DFT results

crystal  system  method  remark  E_seg,FS (substitutional site in bulk TiSi2, solute on the TiSi2 fracture surface, negative if favourable) [eV]
Ru substituting for Ti at the coincidence interface of C54 TiSi2(001) with two sheets of graphene  one solute atom per 0.59 nm², matched at 1:4 surface cells, rotated by 0.1°, graphene strained by -2.8% and -3.4%, with a the shortest axis and c the longest  r2SCAN+rVV10  not checked against measurements; an idealized interface, with no sites tried inside the graphene; the fracture surfaces are metastable  -0.56